Simulation summary

* Li<sub>2</sub>TaNbO<sub>6</sub> [C2/c]: DFT-PBEsol formation energy per atom -2.68 eV per atom